Q: What does r2SCAN with spin–orbit coupling give for LaK2SbTe4 (P2/m, monoclinic)?
A: The r2SCAN gap with the coupling is 1.35 eV.

Task: estimate the r2SCAN with spin–orbit coupling result for CsCaTaS4 (P21/m).
Answer: r2SCAN gap with the coupling 2.80 eV

Task: estimate the r2SCAN with spin–orbit coupling result for TlCsGeI4 (I4mm, tetragonal).
Answer: r2SCAN gap with the coupling 0.83 eV

Q: What does r2SCAN with spin–orbit coupling give for SnF3 (P4_2/mcm, tetragonal)?
A: The r2SCAN gap with the coupling is 3.31 eV.

Task: estimate the r2SCAN with spin–orbit coupling result for Sr2AgAuO4 (C2/m).
Answer: r2SCAN gap with the coupling 1.73 eV

Task: estimate the r2SCAN with spin–orbit coupling result for Pa2BiRb3O9 (P-3m1, trigonal).
Answer: r2SCAN gap with the coupling 1.84 eV

Task: estimate the r2SCAN with spin–orbit coupling result for SnZrCl6 (P-31c, trigonal).
Answer: r2SCAN gap with the coupling 2.86 eV

Q: What does r2SCAN with spin–orbit coupling give for Ga2SeS2 (Cc, monoclinic)?
A: The r2SCAN gap with the coupling is 1.67 eV.

Task: estimate the r2SCAN with spin–orbit coupling result for PdRb2I2Cl2 (Pmm2, orthorhombic).
Answer: r2SCAN gap with the coupling 1.08 eV

Task: estimate the r2SCAN with spin–orbit coupling result for Ga2Rb3F9 (P6_3/mmc, hexagonal).
Answer: r2SCAN gap with the coupling 6.94 eV

Q: What does r2SCAN with spin–orbit coupling give for K5SiO5H (C2/m, monoclinic)?
A: The r2SCAN gap with the coupling is 3.80 eV.

Q: What does r2SCAN with spin–orbit coupling give for C14H12N2O5 (P-1, triclinic)?
A: The r2SCAN gap with the coupling is 2.44 eV.